monoclinic BiO$_{6}$SmSr$_{2}$ (P2$_{1}$/c, no. 14) | r2SCAN | formation energy: -2.62 eV/atom
monoclinic Li$_{2}$O$_{6}$PdRh$_{2}$ (C2/m, no. 12) | r2SCAN shifted to the HSE06 gap | n$_{∞}$: 2.67 | electronic dielectric constant: 7.14 | refractive index at 589 nm: 3.16 | static electronic birefringence: 0.567 | 589 nm birefringence: 1.042 | direct-transition absorption onset at α = 1 × 10⁴ cm⁻¹: 2.00 eV
hexagonal Se$_{6}$Ta$_{3}$V (P6$_{3}$22, no. 182) | HSE06 | calculated energy gap: 0.00 eV
Pt2SnS6 (C2/m) | r2SCAN+rVV10 shifted to the HSE06 gap | RI at 589 nm (vibration direction 20° from a): 3.33 | RI at 589 nm (44° from the c axis): 3.77 | index of refraction along b at a wavelength of 589 nm: 4.00
trigonal K$_{4}$MnMo$_{4}$O$_{15}$ (P$\bar{3}$, no. 147) | r2SCAN+U | m$_{e}$* (DOS): 19 m0 | effective density of states at the conduction band edge at room temperature: 2.1e+21 cm^-3 | gap to the next-higher conduction band in the same spin channel: 0.01 eV | density of states effective mass of holes: 31 m0 | effective DOS N$_{v}$ (T = 300 K): 4.4e+21 cm^-3 | splitting between the top valence band and the next same-spin band: 0.00 eV
orthorhombic SbSnTa (Fddd, no. 70) | r2SCAN | formation energy: -0.08 eV/atom
CsPt2S3 (R-3m) | r2SCAN+rVV10 | splitting of the top two valence bands: 0.09 eV
monoclinic Br$_{2}$CdO$_{2}$Sr$_{2}$ (C2/m, no. 12) | r2SCAN shifted to the HSE06 gap | direct-transition absorption onset at α = 1 × 10⁴ cm⁻¹: 4.74 eV | calculated onset–gap separation (E$_{onset}$ − E$_{gap}$): 0.28 eV | direct-transition absorption onset at α = 10 × 10⁴ cm⁻¹: 5.46 eV | direct-transition absorption coefficient α(589 nm): 0.00 per μm | ideal solar cell efficiency η (thickness L = 0.5 μm, direct absorption): 0.0 %
RbGd(SO4)2 (P2/c) | r2SCAN | E above hull: 0.0 meV/atom | atomisation energy per atom: 5.03 eV/atom | mass per unit volume: 4.06 g cm⁻³
HfTiRuRh (F-43m) | r2SCAN | real part of the relative permittivity at 633 nm: 2.2 | imaginary part of the dielectric function at 633 nm: 15
MnNi3 (C2/m) | r2SCAN | volume-normalised absorption cross-section of a small spherical particle in water over 400–700 nm: 16 μm²/μm³ | volume-normalised absorption cross-section of a small spherical particle in water over 700–1350 nm: 4.8 μm²/μm³
monoclinic CaCeRb$_{2}$S$_{4}$ (P2/m, no. 10) | r2SCAN+rVV10 | effective mass of holes at 18° to the bc-plane normal: 0.90 m0 | b-axis hole mass m$_{h}$,b: 1.4 m0 | effective hole mass along a direction tilted 18° from the c axis: 2.4 m0
rhombohedral Nd$_{2}$(C$_{3}$H$_{2}$O$_{6}$)$_{3}$·6H$_{2}$O (R32, no. 155) | r2SCAN+rVV10 | m$_{e}$* (∥ ab): 48 m0
tetragonal AsBa$_{2}$Ge$_{3}$Pt$_{4}$ (P$\bar{4}$m2, no. 115) | r2SCAN | N(E$_{F}$) with SOC: 0.51 per eV per atom
YPt2Ga3 (P6/mmm) | r2SCAN | N(E$_{F}$) with SOC: 0.34 per eV per atom
trigonal MgO$_{6}$OsPb (P312, no. 149) | r2SCAN | plasma frequency: 1.01 eV | rms band velocity at the Fermi level: 2.76 ×10⁵ m/s | figure of merit ρ$_{0λ}$: 142 ×10⁻¹⁶ Ω m² | lowest plasma frequency ω$_{p}$: 0.99 eV | largest principal plasma frequency: 1.06 eV | resistivity × MFP along the best axis: 126 ×10⁻¹⁶ Ω m²
rhombohedral Co$_{2}$PtSi$_{4}$ (R$\bar{3}$m, no. 166) | r2SCAN | V$_{zz}$ at the Co nucleus: -3.36 ×10²¹ V/m² | η of the EFG at Co: 0.00 | Co quadrupolar coupling magnitude: 34.2 MHz | max. NQR freq. (Co): 7.32 MHz
orthorhombic La$_{4}$Pt$_{3}$Si (Pmm2, no. 25) | r2SCAN | N(E$_{F}$) with SOC: 0.60 per eV per atom | spin-orbit-corrected cohesive energy E$_{coh}$: 5.55 eV/atom
Ca5(AsO4)3F (P-1) | r2SCAN | F 2p electron count per atom (filled states): 5.8 | DOS-weighted average of E − E$_{VBM}$ over occupied F 2p states: -2.26 eV
orthorhombic BaO$_{6}$Sb$_{2}$ (Fddd, no. 70) | r2SCAN | Sb quadrupolar coupling magnitude: 83.6 MHz | max. NQR freq. (Sb): 23.0 MHz
cubic CoNb$_{6}$Ru (Pm$\bar{3}$, no. 200) | r2SCAN | rigidity modulus: 77.4 GPa | modulus of elasticity in tension: 206 GPa | Poisson's coefficient ν: 0.33 | mass per unit volume: 8.93 g cm⁻³ | bulk modulus: 203 GPa | universal anisotropy index A^U: 0.84
monoclinic CoGe$_{13}$PSi$_{17}$ (Pm, no. 6) | r2SCAN | magnetic moment per atom: 0.00 μ_B/atom
Li4Sr3Sn2N6 (C2/m) | r2SCAN | closest Li–N contact distance: 1.95 angstrom | closest Sn–N contact distance: 2.03 angstrom | closest Sr–N contact distance: 2.63 angstrom
triclinic C$_{14}$H$_{32}$I$_{4}$P$_{2}$Se$_{2}$ (P$\bar{1}$, no. 2) | r2SCAN+rVV10 | elastic tensor component C$_{24}$: -0.1 GPa | elastic tensor component C$_{25}$: -0.1 GPa | elastic tensor component C$_{26}$: -0.2 GPa | elastic tensor component C$_{34}$: 0.5 GPa | elastic tensor component C$_{35}$: 2.6 GPa | elastic tensor component C$_{36}$: -2.5 GPa
CaC2O4·3H2O (P-1) | r2SCAN+rVV10 | B/G: 2.25 | v$_{l}$: 4.98 km/s | v$_{t}$: 2.63 km/s | Debye sound velocity v$_{D}$: 2.94 km/s | Debye temperature (Θ$_{D}$): 411 K | amorphous limit of the lattice thermal conductivity: 1.3 W/(m·K)
Sr3In2As4 (C2/c) | r2SCAN+rVV10 | E above hull: 22 meV/atom | atomisation energy per atom: 3.64 eV/atom | mass per unit volume: 5.05 g cm⁻³
tetragonal Al$_{2}$BCo$_{2}$La (P4/mmm, no. 123) | r2SCAN | CIE 1976 lightness: 73 | CIELAB red-green coordinate a*: -2 | color parameter b*: 4 | C* (CIELAB color): 5
triclinic Al$_{2}$CdSeTe$_{3}$ (P1, no. 1) | r2SCAN+rVV10 | m$_{e}$* (DOS): 0.30 m0 | effective density of states at the conduction band edge at room temperature: 4.1e+18 cm^-3 | energy separation between the two lowest conduction bands: 0.51 eV | hole mass: 0.88 m0 | density of states effective mass of holes: 3.0 m0 | effective DOS N$_{v}$ (T = 300 K): 1.3e+20 cm^-3
RbTlGeOS2 (C2/m) | r2SCAN+rVV10 | E above hull: 26 meV/atom | atomisation energy per atom: 3.83 eV/atom | mass per unit volume: 4.78 g cm⁻³ | formation energy E$_{f}$ calculated with spin–orbit coupling (SOC): -1.096 eV/atom
rhombohedral Ba$_{2}$F$_{9}$FrZn$_{2}$ (R3m, no. 160) | r2SCAN | basal-plane hole effective mass: 6.0 m0
YMn2Al2C (P4/mmm) | r2SCAN | average QTAIM charge of Y: 1.61 e | average QTAIM charge of Mn: -0.15 e | average QTAIM charge of C: -1.46 e
tetragonal CN$_{4}$Zr$_{5}$ (I4/m, no. 87) | r2SCAN | bulk modulus B: 256 GPa